Simulation summary

r2SCAN run on Mg2LaTaO6 (P4/mmm) finished: mass per unit volume = 4.994 g cm⁻³, mean NN distance = 2.205 Å, a-axis length = 4.259 Å, unit-cell parameter c = 8.516 Å, mean bond length between the La site and its 6 nearest neighbours = 2.206 Å
PBEsol run on KLaHf2O6 (Pmm2) finished: mass per unit volume = 7.652 g cm⁻³, mean NN distance = 2.176 Å, a-axis length = 4.069 Å, b-axis lattice constant = 8.231 Å, unit-cell parameter c = 4.088 Å, mean bond length between the Hf site and its 6 nearest neighbours = 2.060 Å